one H2O molecule on free-standing monolayer h-BN with a triangular nine-atom hole (six B and three N) whose 9 rim atoms each carry one H / HSE06-D3(BJ) on r²SCAN+rVV10 geometries (remark: r2SCAN+rVV10 missed its lab check on the few such cases measured; the top lies outside the opening, and another way may avoid it; partly strain, at r2SCAN+rVV10's lattice constant) / barrier to pass through the sheet from its deepest physisorption well: 0.19 eV / energy needed to climb from the intrapore minimum to the highest point on the way through: 0.189 eV